{"formula": "wurtzite gallium nitride", "sg": "P63mc", "case": "Ga vacancy defect paired with a Si-on-Ga substitution", "xc": "HSE", "remark": "another spin is within 0.1 eV", "net spin moment at charge +1 [Bohr magnetons]": 1, "net spin moment at charge 0 [Bohr magnetons]": 2}
{"formula": "molybdenite (molybdenum disulfide)", "sg": "P63/mmc", "case": "S vacancy defect paired with a Ti-on-Mo substitution", "xc": "HSE", "net spin moment at charge -1 [Bohr magnetons]": 1, "net spin moment at charge -2 [Bohr magnetons]": 0}
{"formula": "polar orthorhombic hafnium oxide", "sg": "Pca21", "case": "O vacancy defect paired with a La-on-Hf substitution", "xc": "HSE", "net spin moment at charge +2 [Bohr magnetons]": 1, "net spin moment at charge +1 [Bohr magnetons]": 0, "net spin moment at charge 0 [Bohr magnetons]": 1, "net spin moment at charge -1 [Bohr magnetons]": 0, "net spin moment at charge -3 [Bohr magnetons]": 0}
{"formula": "monoclinic zirconia", "case": "Y-on-Zr substitution paired with a Sr-on-Zr substitution", "xc": "HSE", "remark": "the host may rearrange around Sr_Zr–Y_Zr(-1)", "net spin moment at charge -1 [Bohr magnetons]": 0}
{"formula": "diamond cubic silicon", "sg": "Fd-3m", "case": "N interstitial defect paired with a N substitutional", "xc": "HSE", "net spin moment at charge 0 [Bohr magnetons]": 0}
{"formula": "2H-aluminum nitride", "case": "S-on-N substitution", "xc": "HSE", "net spin moment at charge +1 [Bohr magnetons]": 0, "net spin moment at charge 0 [Bohr magnetons]": 1}
{"formula": "4H-silicon carbide", "case": "N interstitial defect paired with a C-on-Si antisite defect", "xc": "HSE", "remark": "C_Si–N_i(+1) can rearrange into a lower defect; the host may rearrange around C_Si–N_i(+1); C_Si–N_i can rearrange into a lower defect; another spin is within 0.1 eV", "net spin moment at charge +1 [Bohr magnetons]": 0}
{"formula": "zinc-blende GaAs", "sg": "F-43m", "case": "S on As's site next to a vacancy of Ga", "xc": "HSE", "remark": "another spin is within 0.1 eV", "net spin moment at charge 0 [Bohr magnetons]": 2}
{"formula": "zinc-blende ZnS", "sg": "F-43m", "case": "Cl on S's site next to interstitial H", "xc": "HSE", "net spin moment at charge 0 [Bohr magnetons]": 0}
{"formula": "α-alumina", "sg": "R-3c", "case": "Zn-on-Al substitution paired with a C-on-Al substitution", "xc": "HSE", "remark": "C_Al–Zn_Al(-3) has rearranged away from the named sites; the host may rearrange around C_Al–Zn_Al(-3)", "net spin moment at charge -3 [Bohr magnetons]": 1}
{"formula": "zincblende indium phosphide", "sg": "F-43m", "case": "Zn-on-In substitution paired with a P-on-In antisite defect", "xc": "HSE", "net spin moment at charge +1 [Bohr magnetons]": 0, "net spin moment at charge 0 [Bohr magnetons]": 1, "net spin moment at charge -1 [Bohr magnetons]": 0}
{"formula": "β-Ga2O3", "sg": "C2/m", "case": "C on O's site next to N on O's site", "xc": "HSE", "remark": "C_O–N_O(+4) may not be converged; the host may rearrange around C_O–N_O(+4)", "net spin moment at charge +4 [Bohr magnetons]": 1}
{"formula": "ordered Hf0.5Zr0.5O2", "sg": "Pc", "case": "Sc-on-Hf substitution paired with a Ga-on-Hf substitution, modeled as an ordered alloy", "xc": "HSE", "remark": "Ga_Hf–Sc_Hf(-4) can rearrange into a lower defect; some electrons of Ga_Hf–Sc_Hf(-4) may be the host's own; the host may rearrange around Ga_Hf–Sc_Hf(-4)", "net spin moment at charge -4 [Bohr magnetons]": 0}
{"formula": "zincblende Si0.5Ge0.5", "sg": "F-43m", "case": "H interstitial defect paired with a P-on-Si substitution, modeled as an ordered alloy", "xc": "HSE", "net spin moment at charge 0 [Bohr magnetons]": 0}
{"formula": "IGZO", "sg": "P2/m", "case": "H interstitial defect, modeled as an ordered alloy", "xc": "HSE", "net spin moment at charge +1 [Bohr magnetons]": 0}
{"formula": "wurtzite zinc oxide", "sg": "P63mc", "case": "N-on-O substitution paired with a N-on-O substitution", "xc": "HSE", "net spin moment at charge +2 [Bohr magnetons]": 0, "net spin moment at charge -1 [Bohr magnetons]": 1, "net spin moment at charge -2 [Bohr magnetons]": 0}